Within harmonic transition-state theory on RPBE//rev-vdW-DF2, RuO4* → RuO3* + O* on Ru(0001) precovered with 9.8 O/nm² (1.02 nm² cell) (remark: the saddle has no imaginary mode on a rigid slab; the layer rearranges into a higher form than its reference, and a lower one may exist) is found to have a log10(k1/s⁻¹), forward step, T = 200 °C of 8.7, a log10(k1/s⁻¹), forward step, T = 300 °C of 9.4, a log10(k1/s⁻¹), forward step, T = 400 °C of 9.8, a common logarithm of the rate constant of the back reaction in s⁻¹ per site, at 300 °C and unit coverages of 2.7 and a common logarithm of the reaction probability per surface collision from the gas phase at 300 °C, layer blocking not included of -3.1.

Within rev-vdW-DF2//r2SCAN+rVV10, OH adsorbate on a bare α-Al2O3(0001) slab (coverage 0.73 per nm², intact) (remark: not checked against measurements) is found to have a ΔE_ads (negative means binding) of -2.39 eV.

Within harmonic transition-state theory on optB88-vdW//rev-vdW-DF2, the dissociation of SiCl2* into SiCl* and Cl* on the Si-terminated CoSi2(111) surface precovered with 16.1 Si atoms/nm² (1.12 nm² cell) (remark: the same calculation in rev-vdW-DF2 missed its lab check on clean surfaces' barriers) is found to have a log10(k1/s⁻¹), forward step, T = 200 °C of 6.9, a log10(k1/s⁻¹), forward step, T = 300 °C of 7.9, a log10(k1/s⁻¹), forward step, T = 400 °C of 8.6, a common logarithm of the rate constant of the back reaction in s⁻¹ per site, at 300 °C and unit coverages of 6.2 and a log10 of the reactive sticking coefficient at 300 °C of 0.0.

Within r2SCAN+rVV10, t-Hf0.5Zr0.5O2:Sr (P42/nmc) with 9.38% Sr on the cation sublattice and 4.69% charge-compensating V_O on the O sublattice (stress-free, one quasi-random Zr15Hf14Sr3O61 cell) (remark: the tetragonal cell is distorted, and is tetragonal only on average; nearer to cubic than to tetragonal) is found to have an effective number of nearest neighbors of Sr of 7.2, an average length of bonds to Sr of 2.487 angstrom, an effective number of nearest neighbors of Hf of 6.7, an average length of bonds to Hf of 2.138 angstrom, an effective number of nearest neighbors of Zr of 6.8 and an average length of bonds to Zr of 2.157 angstrom.

interstitial O in amorphous In-Zn oxide (In:Zn = 1:3) (at a site where it rests at charge 0 as a peroxide ion, with O bonded to Zn at 1.98 Å, In at 2.13 Å, and O bonded to Zn at 1.95 Å, Zn at 2.16 Å, Zn at 2.19 Å) was studied in HSE06 (relaxed in HSE06) (remark: a learned potential made the glass; not checked against measurements, and a related check on crystals missed; one site in one model), where its transition level ε(-/0) measured down from the CBM equals 0.65 eV, its transition level ε(2-/-) measured down from the CBM equals 0.91 eV, its transition level ε(2-/0) measured from the VBM equals 1.33 eV, its transition level ε(-/0) measured from the VBM equals 1.46 eV and its transition level ε(2-/-) measured from the VBM equals 1.20 eV.

Within r2SCAN+rVV10, the reaction OH(surface) + 1/2 Cl2(g) → Cl(surface) + 1/2 O2(g) + 1/2 H2(g) on OH-terminated a-SiO2 (rearranged) after substitution of Cl for 0.7 OH per nm² (1.45 nm² cell) (remark: not checked against measurements; one patch of a glass that a learned potential made) is found to have an average reaction energy from zero to this coverage of 1.72 eV.

Within transition-state theory on rev-vdW-DF2//r2SCAN+rVV10, tricarbonyl(trimethylenemethane)ruthenium adsorbed on a full inhibitor layer of aniline (bound by aniline + OH* → C6H6N* + H2O; 4.2 per nm²) on amorphous HfO2 with 6.7 OH per nm² (1.19 nm² cell, gas at 10 Pa) (remark: not checked against measurements; one patch of a glass that a learned potential made; with estimated vibrations) is found to have a log10 θeq of the intact molecule at 250 °C, neglecting reactions of -10.4.

Within r2SCAN meta-GGA, an interstitial Mg in PSG, P/Si = 0.125 (charge 0, mean over cells) (remark: not checked against measurements; the glass is a bond-switching model; a lower path may be missing) is found to have a diffusion barrier for 10 Å of travel starting at the global-minimum site of 2.97 eV.